Calculated properties

Task: estimate the HSE06 result for the tetragonal Ga4ScV2 (101) surface [I4/mmm, no. 139] (8.0 Å film) (remark: doubtful: it includes the strain energy of another functional's geometry).
Answer: surface energy 1.69 J m-2

Task: estimate the PBEsol result for the hexagonal Ca2Ge3Pd6 (10-10) surface [P-62m, no. 189] (12.6 Å film).
Answer: surface energy 1.06 J m-2

Q: What does HSE06 give for the (100) surface of WRhNi6 [I4/mmm] (7.3 Å film) (remark: doubtful: it includes the strain energy of another functional's geometry)?
A: The surface energy is 2.16 J m-2.

Q: What does HSE06 give for the tetragonal FSe2SrY (100) surface [P4/nmm, no. 129] (8.1 Å film) (remark: doubtful: it includes the strain energy of another functional's geometry)?
A: The surface energy is 0.64 J m-2.